Calculated properties

Compound & Space group & System & Theory & Remark & (-2/-4) charge transition level above the VBM [eV] \\
\hline
cubic Y2O3 & Ia-3 & F on O's site next to Ge on Y's site & PBE0 & some electrons of F_O–Ge_Y(-4) may be the host's own; the host may rearrange around F_O–Ge_Y(-4) & 5.90 \\